crystal & symmetry & functional & remark & ω_max(Γ) [cm⁻¹] \\
\hline
Al1 As1 In2 P2 & I-4m2, No. 119 & GFN1-xTB (tight binding) & without LO-TO splitting & 365 \\